Computed values

- Mo2SSeTe2 (Cm), 2D sheet, layer count 1: LDA (remark: doubtful) ionization potential 5.4 eV
- MgHfAs2 (R-3m), (11-20) surface, 5.7 Å film: LDA density of states within about 0.2 eV of the Fermi level 0.515 states/eV per atom
- Pd8Te (I4/mmm), (100) surface, 8.3 Å film: GGA-PBEsol work function 4.9 eV
- Cu2Ni3Sn2 (Cm): r²SCAN lattice constant a 11.78 Å, lattice constant b 3.904 Å, lattice constant c 4.925 Å, density 8.510 g/cm³, mean distance to the nearest neighbour 2.458 Å, β of the conventional cell 111.4 °